Crystal & Symmetry & System & Method & Result \\
\hline
orthorhombic La5NiTe2 & Pbam, #55 & - & r²SCAN & density of states within about 0.4 eV of the Fermi energy 1.104 states/eV per atom \\
B11 AuTi & - & Ga dopant on a Ti site (GaTi), site fraction 1/16 & PBEsol & density of states within about 0.4 eV of the Fermi energy 0.631 states/eV per atom \\
La5Rh2Au & Fmmm & neutral Rh vacancy (site 1 of 2), 32-atom cell & r²SCAN & density of states within about 0.4 eV of the Fermi energy 1.104 states/eV per atom \\
rhombohedral Ca2In3Rh & R-3m, #166 & - & r2SCAN+D3(BJ) & density of states within about 0.4 eV of the Fermi energy 0.477 states/eV per atom \\
triclinic AsGa2In4N5 & P1, #1 & Si dopant on a Ga site (SiGa) (4-fold site), site fraction 1/4 & r²SCAN & density of states within about 0.4 eV of the Fermi energy 0.113 states/eV per atom \\
rhombohedral Al5Mo & R-3c, #167 & Li dopant on a Mo site (LiMo), site fraction 1/8 & LDA & density of states within about 0.4 eV of the Fermi energy 0.302 states/eV per atom \\
hexagonal C3HfNb4 & P63/mmc, #194 & - & BEEF-vdW & density of states within about 0.4 eV of the Fermi energy 0.586 states/eV per atom \\
monoclinic Sb8Te3 & C2/m, #12 & - & optB86b-vdW & density of states within about 0.4 eV of the Fermi energy 0.206 states/eV per atom \\
monoclinic B5GaP6 & Cm, #8 & neutral antisite Ga on the B sublattice (GaB) (site 2 of 5), 24-site supercell & PBEsol & density of states within about 0.4 eV of the Fermi energy 0.038 states/eV per atom \\
Hf2CoNi3Si4 & P-4m2 & - & PBEsol & density of states within about 0.4 eV of the Fermi energy 0.592 states/eV per atom; spin polarization near the Fermi level 1.17 %; highest spin magnetic moment among all atomic sites 0.332 Bohr magnetons \\
cubic AlV15 & Pm-3m, #221 & neutral vanadium-site vacancy (v_V) (site 3 of 4), 32-site supercell & AM05 & density of states within about 0.4 eV of the Fermi energy 1.424 states/eV per atom \\
hexagonal LaPt4Zn6 & P-6m2, #187 & Ag dopant on a Zn site (AgZn) (11-fold site), site fraction 1/18 & rev-vdW-DF2 & density of states within about 0.4 eV of the Fermi energy 0.368 states/eV per atom \\